the (102) CuGaSi2As4 surface (I-4) was studied in r2SCAN meta-GGA (remark: may be polar), where its surface formation energy equals 0.8 J/m2.